Formula; Space group; Case; Theory; Surface energy per unit area [J/m^2]
Ca (calcium metal); Im-3m; (100)-oriented surface; r2SCAN meta-GGA; 0.50
Fe2CrAl; Fm-3m; (110) surface; r2SCAN meta-GGA; 2.20
Er3TlS(101) slab; Pnma; -; r2SCAN meta-GGA; 1.13
CsIOF4(111) slab; Pnma; -; r2SCAN+rVV10; 0.21
Mg3MnTe4(100) slab; P-4m2; -; r2SCAN meta-GGA; 0.39
Te2BrCl(100) slab; C2/m; -; r2SCAN+rVV10; 0.18
RbLaS4(111) slab; P4/nbm; -; r2SCAN meta-GGA; 0.37
Gd3CuO6(1-10) slab; P-1; -; r2SCAN+U; 0.90